Calculated properties

DFT (r2SCAN) predicts that Ca2Si5N8 (space group Cc) (at 300 K) has a lattice thermal conductivity (a) of 7.1 W/(m K), a lattice thermal conductivity (b) of 4.5 W/(m K) and a lattice thermal conductivity (c) of 7.4 W/(m K). DFT (r2SCAN) predicts that TaNa5O5 (space group No. 15) (at 300 K) has a lattice thermal conductivity of 3.1 W/(m K), an isotopically pure lattice thermal conductivity of 3.1 W/(m K), a lattice thermal conductivity in 100 nm grains of 2.4 W/(m K), a lattice thermal diffusivity of 1.2 mm²/s, an isochoric heat capacity of 2.46 MJ/(m³ K) and a heat capacity weighted anharmonic linewidth percent of frequency of 3.3. DFT (r2SCAN) gives Al2GeS (space group No. 122) (at 300 K) a lattice thermal conductivity of 17 W/(m K), an isotopically pure lattice thermal conductivity of 17 W/(m K), a lattice thermal conductivity in 100 nm grains of 7.1 W/(m K), a lattice thermal diffusivity of 10 mm²/s, an isochoric heat capacity of 1.66 MJ/(m³ K) and a heat capacity weighted anharmonic linewidth percent of frequency of 0.71. DFT (r2SCAN) predicts that Al2CS (space group P-4m2) (at 300 K) has a lattice thermal conductivity of 93 W/(m K), an isotopically pure lattice thermal conductivity of 95 W/(m K), a lattice thermal conductivity in 100 nm grains of 40 W/(m K), a lattice thermal diffusivity of 47 mm²/s, an isochoric heat capacity of 1.99 MJ/(m³ K) and a heat capacity weighted anharmonic linewidth percent of frequency of 0.29. DFT (r2SCAN) gives V4Ag2SrO12 (space group No. 125) (at 300 K) a lattice thermal conductivity (a) of 1.4 W/(m K), a lattice thermal conductivity (b) of 1.4 W/(m K) and a lattice thermal conductivity (c) of 1.4 W/(m K). r²SCAN+rVV10 gives InPSe3S (space group P1) (at 300 K) a lattice thermal conductivity (a) of 2.1 W/(m K), a lattice thermal conductivity (b) of 2.1 W/(m K) and a lattice thermal conductivity (c) of 2.4 W/(m K). DFT (r2SCAN) gives Sr3Zn2P4 (space group C2/m) (at 600 K) a lattice thermal conductivity (a) of 1.5 W/(m K), a lattice thermal conductivity (b) of 2.0 W/(m K) and a lattice thermal conductivity (c) of 1.4 W/(m K). DFT (r2SCAN) gives LaBO3 (space group Pnma) (at 300 K) a lattice thermal conductivity of 4.1 W/(m K), an isotopically pure lattice thermal conductivity of 4.5 W/(m K), a lattice thermal conductivity in 100 nm grains of 3.2 W/(m K), a lattice thermal diffusivity of 1.8 mm²/s, an isochoric heat capacity of 2.24 MJ/(m³ K) and a heat capacity weighted anharmonic linewidth percent of frequency of 2.2. r²SCAN+rVV10 predicts that CaSr5S6 (space group No. 12) (at 300 K) has a lattice thermal conductivity (a) of 7.7 W/(m K), a lattice thermal conductivity (b) of 7.4 W/(m K) and a lattice thermal conductivity (c) of 7.9 W/(m K). DFT (r2SCAN) gives Sn7TiO16 (space group No. 71) (at 600 K) a lattice thermal conductivity (a) of 11 W/(m K), a lattice thermal conductivity (b) of 9.8 W/(m K) and a lattice thermal conductivity (c) of 12 W/(m K). DFT (r2SCAN) predicts that Sc2SeS2 (space group No. 71) (at 600 K) has a lattice thermal conductivity (a) of 5.7 W/(m K), a lattice thermal conductivity (b) of 4.5 W/(m K) and a lattice thermal conductivity (c) of 3.4 W/(m K). r²SCAN+rVV10 predicts that InAgTeSe (space group No. 9) (at 300 K) has a lattice thermal conductivity (a) of 0.99 W/(m K), a lattice thermal conductivity (b) of 0.84 W/(m K) and a lattice thermal conductivity (c) of 1.1 W/(m K).